DFT results

4-formula-unit perovskite SrTiO3 cell containing 1 In in place of Ti and 1 H on interstitial sites, lowest-energy configuration found, zero stress, space group P1, pseudocubic axes a ≤ b ≤ c, single-domain response at 0 K and constant strain by DFT (LDA) (remark: the same calculation in r2SCAN+rVV10 missed its lab check; the cell is polar, so this may be a frozen ferroelectric's response; omits the quantum motion that keeps real SrTiO3 non-polar) → permittivity between fields of ±1 MV/cm (along b) 89.2, polarization induced by 1 MV/cm (along b, in the stiffer sense) 7.57 μC/cm², energy density stored at 1 MV/cm (along b, in the stiffer sense) 3.33 J/cm³, polarization induced by 1 MV/cm (along b, in the softer sense) 8.06 μC/cm², energy density stored at 1 MV/cm (along b, in the softer sense) 3.56 J/cm³
mono-Cl-terminated Ge(100)-(2×1) (one Cl bonded to each dimer atom), etch step (*Ge)GeCl3 + Cl(g) → *Ge• + GeCl4(g) (Cl• breaking the last Ge-Ge back bond; once the site has reacted with 2 Cl2), periodic surface cell, 1.28 nm² in area by HSE06-D3(BJ)//r2SCAN+rVV10 with a ωB97M-V cluster correction (remark: not checked against measurements; includes the strain of a crowded layer; without the halogen atom's spin-orbit coupling) → adsorption energy before reaction (negative if bound) -0.24 eV
W substituting for one Si atom 4.2 Å beneath the Ru/Si-terminated (110) surface of CsCl-type RuSi by rev-vdW-DF2 → height of W above the clean surface's top atoms -4.14 Å, displacement of W from the lattice site 0.08 Å, distance from W to the nearest Ru 2.51 Å, distance from W to the nearest Si 2.94 Å, Bader charge of W 0.96 e, largest displacement of a host atom 0.14 Å
the gas-phase dissociative electron attachment e⁻ + AlMe2Br → AlMe2 + Br⁻ by PBE0-D3(BJ)//ωB97X-D3(BJ) (remark: not checked against measurements) → thermochemical threshold energy at 0 K 1.22 eV
amorphous HfO2/amorphous InGa3Zn2O8 heterostructure, added F atom (bonded to 1 Ga at 1.92 Å, 1 Zn at 1.96 Å and 1 Hf at 2.60 Å; 0.8 Å into the amorphous InGa3Zn2O8 from the interface) at an O vacancy with added F (charge +1; 0.8 Å into the amorphous InGa3Zn2O8 from the interface) in a stack by r2SCAN ΔSCF on HSE06 geometries (remark: atoms' shifts narrowly missed their lab check; one small model of the interface; includes a wider rearrangement of the stack) → core-level F 1s binding energy (from the valence band maximum of amorphous InGa3Zn2O8, calibrated to one measured line) 684.22 eV
H2Se on an initially clean (111) surface of CoSi2, topmost layers Si-Co-Si, coverage 0.91 per nm², reacted: split into SeH (on Co and Si) and H (on Co), 1 Se-H bond opened by RPBE (remark: not checked against measurements; other products may be lower) → reactive adsorption energy from the gas (negative if exothermic) -1.38 eV
N on O's site in amorphous In-Zn oxide (In:Zn = 1:5), at an O site originally bonded to Zn at 1.94 Å, Zn at 1.96 Å, Zn at 1.96 Å, Zn at 2.03 Å by DD-PBE0 (remark: a learned potential made the glass; not checked against measurements, and a related check on crystals missed; one site in one model) → reaction energy of filling the O vacancy (negative if favourable) (from ½N2, charge 0 when empty and -1 when filled, Fermi level at the conduction band minimum) 0.23 eV, reaction energy of filling the O vacancy (negative if favourable) (from ½N2, charge +2 when empty and -1 when filled, Fermi level at the conduction band minimum) -0.73 eV
gas-phase reaction PF2 → PF + F by a collision-limit estimate on ωB97M-V//PBE0-D3(BJ) (remark: not checked against measurements) → log10 of an upper bound on the high-pressure rate constant in s⁻¹ (200 °C) -39.4, log10 of an upper bound on the high-pressure rate constant in s⁻¹ (300 °C) -29.7, log10 of an upper bound on the high-pressure rate constant in s⁻¹ (400 °C) -22.9
gas-phase dissociation Hf(OMe)4(OH2) → Hf(OMe)3(OH2) + OCH3 by ωB97M-V//ωB97X-D3(BJ) (remark: not checked against measurements) → bond dissociation energy at 0 K 5.15 eV
ZnInGaO4 (R3m, no. 160), Si in an interstitial position (Si_i) by DD-RSH-CAM (remark: the guest may have taken a host atom's site; this charge state isn't settled) → distance from the Si atom to its nearest neighbour, O (charge +4) 1.62 Å, distance from the Si atom to its nearest neighbour, O (charge +3) 1.63 Å
Ti2CN (I41/amd, no. 141), neutral vacancy on the Ti sublattice (V_Ti), μ_Ti taken from the elemental phase by RPBE on rescaled r2SCAN geometries (remark: not checked against measurements) → formation energy 5.2 eV
one Mo atom on defective free-standing monolayer 1H-MoS2 (a single V_S in the upper face) under 2% biaxial tension by r2SCAN+rVV10 (remark: this method missed its lab check) → binding energy (at its deepest site, against the free atom, positive if bound) 3.85 eV, energy relative to bulk Mo (at its deepest site) 2.15 eV, energy relative to an adatom on the pristine sheet (at its deepest site) -2.43 eV
AlHF* dissociation to AlH* + F* on the RhAl(110) surface exposing both Al and Rh by harmonic transition-state theory on rev-vdW-DF2 (remark: this method missed its lab check on barriers; a bond is so stretched that an adsorbate may be little more than its pieces) → log10 of the forward rate constant in s⁻¹ (200 °C) -2.5, log10 of the forward rate constant in s⁻¹ (300 °C) 0.1, log10 of the forward rate constant in s⁻¹ (400 °C) 2.0
gas-phase reaction ZnCl(acac) → Zn(acac) + Cl, acac: acetylacetonato by a collision-limit estimate on ωB97M-V//PBE0-D3(BJ) (remark: not checked against measurements) → log10 of an upper bound on the high-pressure rate constant in s⁻¹ (200 °C) -32.7, log10 of an upper bound on the high-pressure rate constant in s⁻¹ (300 °C) -24.0, log10 of an upper bound on the high-pressure rate constant in s⁻¹ (400 °C) -17.9
Ti-substituted Pca2₁ ZrO2, 9.38% of cation sites, fully relaxed, single Zr29Ti3O64 SQS by r2SCAN+rVV10 (remark: not checked against measurements) → Hill bulk modulus 162 GPa, Hill shear modulus 98 GPa
shorted ZrO2 FeCAP (Pca21 phase, (001) orientation) with IrAl(110) on both sides, 8-cation-layer film, IrAl (CsCl structure) strained to the film lattice, abrupt monodomain model, polarization referenced to the cubic fluorite phase and pointing from the first layer to the last by r2SCAN+rVV10 (remark: not checked against measurements) → out-of-plane polar cation-anion offset in cation plane 2 0.29 Å, out-of-plane polar cation-anion offset in cation plane 3 0.30 Å, out-of-plane polar cation-anion offset in cation plane 4 0.31 Å, out-of-plane polar cation-anion offset in cation plane 5 0.31 Å, out-of-plane polar cation-anion offset in cation plane 6 0.32 Å, out-of-plane polar cation-anion offset in cation plane 7 0.33 Å
isolated neutral Al–Ca atom pair, pair energy minus the sum of the isolated-atom energies, lowest state found by scalar-relativistic r2SCAN (remark: not checked against measurements) → interaction energy (1.6 Å apart) 8.445 eV, interaction energy (1.8 Å apart) 4.420 eV, interaction energy (2 Å apart) 1.963 eV, interaction energy (2.2 Å apart) 0.493 eV, interaction energy (2.4 Å apart) -0.318 eV, interaction energy (2.6 Å apart) -0.674 eV
isolated neutral Ni–Zr atom pair, lowest-energy electronic solution found, classical scattering integral over the repulsive part of the pair potential, energy as E_CM by scalar-relativistic ωB97M-V (remark: not checked against measurements) → momentum-transfer cross section (at 100 eV) 3.66 Å², momentum-transfer cross section (at 300 eV) 2.36 Å², momentum-transfer cross section (at 1000 eV) 1.36 Å², momentum-transfer cross section (at 3000 eV) 0.722 Å²
Si dangling bond with one Ge, one O and one Si neighbour near the interface of HfO2/SiO2 on (001)-oriented Si0.5Ge0.5 strained to Si, 0.4 Å into the Si0.5Ge0.5 from interface 4, the lower (001) face of Si0.5Ge0.5 against SiO2, total charge +1, reaction: Si-H + H on an anion → bare Si + H2 by r2SCAN + transition-state theory with a kT/h prefactor (remark: one path at one site in one model; the reactants have a lower arrangement; the same calculation in HSE06 missed its lab check) → log10 of the zero-point-corrected forward rate per second (at 125 °C) 6.0, log10 of the zero-point-corrected forward rate per second (at 400 °C) 9.0
amorphous HfO2 film surface with an areal OH density of 6.7/nm², reaction SiMe2(NMe2)2 → SiMe2(NMe2)* + NMe2* (SiMe2(NMe2)2 = bis(dimethylamino)dimethylsilane), 1.19 nm² periodic slab, gas held at 10 Pa by transition-state theory on HSE06-D3(BJ)//r2SCAN+rVV10 (remark: r2SCAN+rVV10 missed its lab check on sticking probabilities; one patch of a glass that a learned potential made; other bonds change too; the product can fall back, so it assumes a further step that takes 1 s; with estimated vibrations) → log10 of the net rate per site in s⁻¹, ignoring competing reactions (150 °C) -7.4, log10 of the net rate per site in s⁻¹, ignoring competing reactions (250 °C) -9.2, log10 of the net rate per site in s⁻¹, ignoring competing reactions (350 °C) -10.6, log10 of the net rate per site in s⁻¹, ignoring competing reactions (450 °C) -11.6
amorphous Ga-Zn oxide (Ga:Zn = 1:2), O atom (bonded to 3 Ga and 1 Zn; to 2 Ga and 2 Zn without the defect; 3.07 Å from the defect) at interstitial H (charge -1; as H on metal; nearest metals Zn at 1.6 Å, Zn at 1.6 Å, Zn at 2.6 Å, Zn at 2.8 Å and Zn at 3.5 Å) by HSE06 on r2SCAN geometries (remark: such values missed their lab check; a learned potential made the glass; usually not the lowest form at this charge; includes a lasting rearrangement of the glass; the sign means little, as η is near 1) → quadrupole coupling C_Q of ¹⁷O -2.27 MHz
gaseous HCN, name: hydrogen cyanide by binary-encounter-Bethe (BEB) theory on Hartree-Fock orbitals with an ωB97M-V threshold → peak total electron-impact ionization cross section 3.43 Å²
wurtzite Al0.75Sc0.25N with C on 4.17% of the anion sites and O on 4.17% of the anion sites, stress-free, one quasi-random Al36Sc12C2N44O2 cell by DFT-r2SCAN (remark: not checked against measurements) → lattice constant a 3.239 Å, lattice constant c 4.964 Å
MoO2Cl2 adsorbed on the O-precovered (12.1 nm⁻²), Si-terminated (112) surface of tetragonal MoSi2, slab area 1.24 × 10⁻¹⁴ cm² per cell by RPBE//rev-vdW-DF2 (remark: the same calculation in rev-vdW-DF2 missed its lab check on clean surfaces; the surface itself rearranges; an adsorbed state may be short-lived; it may split as it lands; the layer has a lower arrangement that the search missed; may include a further rebuilding of the surface) → adsorption energy (negative if bound) -0.40 eV